Computed values

With r2SCAN+rVV10, we obtain for SiCl4 on α-quartz SiO2(0001) with 9.7 geminal silanols per nm² (coverage 0.70 per nm², intact) a net Bader charge of the adsorbate of 0.01 e and a vacuum level shift upon adsorption of -0.04 eV.
With DFT-r2SCAN, we obtain for Pca2₁ HfO2 with 6.25% Sm on cation sites, compensated by vacancies on 1.56% of O sites (stress-free, one quasi-random Hf30Sm2O63 cell, uniform polarization reversal with the polar and spacer layers swapping roles) (remark: not checked against measurements) a ΔE between final and initial polarization states, E_final − E_initial, with dopants kept on their original sites of 20.2 meV per formula unit and a spontaneous polarisation along c, taken as half the switched charge of 46.3 μC cm⁻².